fluorinated ZnO(10-10) in the wurtzite structure, 11.9×10¹⁴ F/cm², ligand transfer F* + HBr → Br* + HF, which hands Br to a top Zn atom (originally bonded to 4 F and 1 O), surface area of 1.34 nm² per cell
functional: r²SCAN+rVV10
remark: the surface is metastable, as it has a lower form
length of the newly formed Br-Zn bond in the product: 2.42 Å

Br on Te's site in free-standing monolayer 2H-MoTe2
functional: rev-vdW-DF2
remark: a carrier spreads over the cell; a lower bound, as the guest's own compounds aren't counted; not checked against measurements
formation enthalpy of the neutral defect in the Mo-rich limit, with the Br chemical potential set by solid Br: 0.47 eV
formation enthalpy of the neutral defect in the Te-rich limit, with the Br chemical potential set by solid Br: 0.73 eV

NH3 adsorbed on an amorphous Si3N4 surface carrying 4.3 NH2 and 4.3 NH groups per nm², non-dissociative adsorption, θ = 0.86 nm⁻²
functional: CCSD(T)-corrected RPA+rSE//r²SCAN+rVV10
remark: not checked against measurements; one small patch, and a learned potential made the glass; the surface is metastable, as it has a lower form
binding energy to the surface (negative if bound): -0.50 eV

Si (silicon), substitutional titanium dopant, overall spin moment 0 μB when the defect charge is 0, 1 μB when it is -1
functional: r²SCAN + one-dimensional multiphonon theory with HSE06 coupling
remark: one charge would lose its carrier to a band; other routes probably dominate; such values missed their lab check badly, and real capture can be far faster
direct multiphonon electron capture cross-section at room temperature, charge state 0: 1e-17 cm²

cyclo[CH(SiH)CHCHCHCH]* + * → cyclo[CH(Si)CHCHCHCH]* + H* on NiSi(111) (Ni/Si-terminated)
functional: rev-vdW-DF2
remark: not checked against measurements
ΔE_rxn (species adsorbed separately): -0.63 eV

isolated neutral Pt–Pb diatomic system, head-on impact, CM-frame energies, lowest electronic state obtained
functional: scalar-relativistic CCSD(T)
remark: not checked against measurements; lacks spin-orbit coupling, which matters here
distance of closest approach at 1 eV: 1.937 Å
distance of closest approach at 3 eV: 1.881 Å
distance of closest approach at 10 eV: 1.753 Å
distance of closest approach at 30 eV: 1.569 Å
distance of closest approach at 100 eV: 1.311 Å

CoAl in Pm-3m, free-standing 0.64 nm diameter [111] nanowire, 14 atoms per repeat, as Al7Co7
functional: PBEsol
remark: not checked against measurements
E − E_bulk per atom at 0 K: 1.255 eV atom⁻¹
excess energy normalized by the nominal surface area at 0 K: 2.86 J m⁻²

clean Si(001)-(2×1) with one Sn substituted at the closest like top-layer site that is not bonded to the reaction site, reaction PH3(g) → PH2* + H* (dissociative adsorption) at the two atoms of one dimer (bare Si and bare Si), A = 2.36 nm² per surface cell
functional: transition-state theory on RPBE//r²SCAN+rVV10
remark: r2SCAN+rVV10 missed its lab check on barriers
log10 of the gas-surface reaction rate in s⁻¹ per free site at a reactant gas pressure of 1 Torr and 400 °C: 1.7
log10 of the gas-surface reaction rate in s⁻¹ per free site at a reactant gas pressure of 1 Torr and 600 °C: 1.8
log10 of the gas-surface reaction rate in s⁻¹ per free site at a reactant gas pressure of 1 Torr and 800 °C: 2.0
log10 of the gas-surface reaction rate in s⁻¹ per free site at a reactant gas pressure of 1 Torr and 1000 °C: 2.1

amorphous HfO2 with 6.7 OH per nm², reaction O-H* + Hf(NEtMe)4 → O-Hf(NEtMe)3* + HNEtMe (Hf(NEtMe)4 = tetrakis(ethylmethylamido)hafnium) at a full inhibitor layer of butanethiol (bound by BuSH + OH* → C4H9S* + H2O; 3.3 per nm²), 1.19 nm² cell, gas at 10 Pa
functional: transition-state theory on optB88-vdW//r²SCAN+rVV10
remark: not checked against measurements; a surface atom is drawn up, over an unknown barrier; from a constrained structure, not a true saddle; one patch of a glass that a learned potential made; the separated products may be too high; with estimated vibrations
log10(r_net / s⁻¹) per site at 150 °C, competing reactions neglected: -10.9
log10(r_net / s⁻¹) per site at 250 °C, competing reactions neglected: -10.2
log10(r_net / s⁻¹) per site at 350 °C, competing reactions neglected: -9.8

stepped 4H-SiC(0001) (bilayer steps, H-covered), band of the C-H stretch of CH bonded to three Si (2 modes per cell) at the reacting site before the step H* + H* → H2(g) (at two neighbouring atoms of a step's edge (C-H and C-H); with very narrow terraces), in-plane cell area of 2.6 nm²
functional: r²SCAN+rVV10
d_avg of the bonds involved in the stretching mode: 1.101 Å
Cartesian interatomic force constant along the bond: 29.2 eV/Å²

surface reaction NiCl2_ads + Si_ads → NiCl_ads + SiCl_ads on Si-terminated NiSi2(111)
functional: harmonic transition-state theory on RPBE//rev-vdW-DF2
remark: the path may rise further; the barrier may be too low, as DFT didn't follow the whole path; only an estimate, as no saddle converged
log10 of the reverse rate constant in s⁻¹ at 300 °C, per site at unit coverages: 7.2

BN (boron nitride) in F-43m, phosphorus atom occupying a boron lattice site, charge state +2, free-carrier scattering neglected, defect concentration 1 × 10²⁰ cm⁻³, T = 300 K, RTA
functional: HSE06 (partly with r²SCAN force constants) + T-matrix and Boltzmann transport
remark: the same calculation in r2SCAN missed its lab check on dopants that give free carriers; the defect's scattering is probably a little low
frequency below which phonons carry 50% of the heat: 7.4 THz
phonon mean free path Λ corresponding to a normalized cumulative thermal conductivity of 50%: 450 nm

clean Si0.75Ge0.25(001)-2×1, band of the Si-H stretch of SiH bonded to Ge and two Si (one mode per cell) at the reacting site after the step SiH2Cl2(g) → SiHCl2* + H* (at the two atoms of one dimer (bare Si and bare Si)), 2.4 nm² cell
functional: PBEsol
remark: not checked against measurements; the product may have lower forms
I_IR per cell (E ⊥ surface): 7.1 km/mol

gaseous Ru(Me-amd)(CO)⁻, triplet, anion of: carbonyl(N,N'-dimethylacetamidinato)ruthenium
functional: ωB97M-V//ωB97X-D3(BJ)
remark: the singlet is spin-contaminated, so the true gap may differ much
electronic energy difference (singlet minus triplet): 0.18 eV

S at the coincidence interface of Rh(111) with Al-terminated α-Al2O3(0001), substituting for Rh 2.9 Å from the interface plane, one solute atom per 0.75 nm², matched at 3:1 surface cells, rotated by 30°, Al2O3 strained by -2.2% and -2.2%
functional: r2SCAN
remark: not checked against measurements; an idealized interface, with no sites tried inside the Al2O3; the cell's two interfaces act on each other across the thin layer; the host has moments that may be an artifact
energy of the segregated solute minus that of the solute on a substitutional site in bulk Rh: -0.12 eV

low-density amorphous structure of InGaZnO4 at 4.75 grams per cubic centimetre, Ga atom (with a share of the trapped electrons; neighbours O at 1.84, 1.88 and 1.88 Å; nearest metal In at 2.64 Å; 4.38 Å from the defect) at an O vacancy holding one H (charge -1; as H on metal; the missing O was bonded to 1 In, 1 Ga and 2 Zn; nearest metals Zn at 1.7 Å, Ga at 2.0 Å, Zn at 2.3 Å, In at 2.5 Å and Zn at 3.2 Å)
functional: r²SCAN ΔSCF
remark: not checked against measurements; a learned potential made the glass; it may ionize in a larger cell; metals trap two of the electrons, and in HSE06 such forms are almost never as stable as charge +1; without the cell's charged background, about 0.2 eV higher per unit of positive charge
Ga 2p chemical shift in binding energy, referenced to the average of all Ga sites in the defect-free film: -0.99 eV

gas-phase dissociation Al(C5Me5)Me → Al(C5Me5) + CH3
functional: B2GP-PLYP-D3(BJ)//ωB97X-D3(BJ)
remark: not checked against measurements
bond dissociation energy at 0 K: 1.04 eV

CdTe (cadmium telluride) in F-43m, Shockley partial with its Burgers vector at 30° to the dislocation line, Burgers vector 1/6⟨112⟩, line along ⟨110⟩, glide plane (111), core structure: glide set, unreconstructed, dipole array with cores 22 Å apart
functional: dielectric-dependent r²SCAN hybrid on r²SCAN geometries
remark: the same calculation in HSE06 missed its lab check
highest occupied level relative to the bulk VBM, over both cores (bulk band gap 1.82 eV): 0.39 eV
E_LUMO − E_VBM(bulk), lowest over both cores (bulk E_g = 1.82 eV): 1.75 eV

dissociative electron attachment to gas-phase InF2Cl yielding F⁻ and InFCl
functional: ωB97M-V//ωB97X-D3(BJ)
remark: not checked against measurements
0 K thermochemical limit for the reaction: 1.10 eV

gas-phase dissociative ionization e⁻ + AlMe(OH2) → Al(OH2)⁺ + CH3 + 2 e⁻
functional: PBE0-D3(BJ)//ωB97X-D3(BJ)
remark: not checked against measurements
0 K thermochemical limit for the reaction: 8.07 eV

bare W(110) slab, bis(cyclopentadienyl)dihydridomolybdenum adsorbed on a full inhibitor layer of bis(dimethylamino)dimethylsilane (bound by SiMe2(NMe2)2 → SiC4H12N* + C2H6N*; 1.3 per nm²), A = 1.48 nm² per cell
functional: rev-vdW-DF2//r²SCAN+rVV10
remark: not checked against measurements
molecular adsorption energy (negative if bound): -0.60 eV

zinc-blende SiGe, complex of a silicon vacancy and an interstitial hydrogen atom, an ordered alloy, charge -1, spin 1, about C3v symmetry, nucleus: Si with 4 Ge at 2.40 to 2.41 Å, 6.19 Å from the atom with the most spin, mean of 6 alike
functional: r²SCAN on HSE06 geometries
N↑ − N↓ in the atom's Voronoi cell: 0.018 electrons

tetragonal (P42/nmc) ZrO2 with Ga on 6.25% of the cation sites and compensating vacancies on 1.56% of the O sites, clamped to the polar phase's (111) plane at 0% biaxial strain, in its own lowest orientation, one quasi-random Zr30Ga2O63 cell
functional: r²SCAN+rVV10
remark: not checked against measurements
direction-averaged optical permittivity: 5.02

O segregated at the Σ7 (21-30)[0001] symmetric tilt grain boundary in hcp Ru, solute concentration at the boundary of 1 atom/0.61 nm²
functional: PBEsol
remark: only its sign in r2SCAN was checked against measurements; the host has moments that may be an artifact
solute-induced change in the work of separation per solute atom in the Rice-Wang model, solute staying where cleavage leaves it (negative = embrittling): -2.06 eV